Simulation summary

With PBEsol, we obtain for monoclinic CoPtPd2Si4 (cobalt platinum palladium silicide) (Pm, no. 6) (+1% uniaxial strain along [010]) a cell parameter a of 5.422 angstrom, a lattice parameter b of 3.453 angstrom, a length of lattice vector c of 5.911 angstrom, a density ρ of 8.691 g/cm3, an average nearest-neighbor distance ⟨dNN⟩ of 2.353 angstrom and a shortest Si nearest-neighbour distance of 2.304 angstrom.
Calculations on tetragonal Hf4ZrC5 (hafnium zirconium carbide) (I4/mmm, no. 139) (+1.5% biaxial strain in the (001) plane) with PBE yield a cell parameter a of 3.345 angstrom, a length of lattice vector c of 23.15 angstrom, a density ρ of 11.09 g/cm3, an average nearest-neighbor distance ⟨dNN⟩ of 2.310 angstrom, a shortest Zr nearest-neighbour distance of 2.334 angstrom and a longest Zr bond length in the first coordination shell of 2.365 angstrom.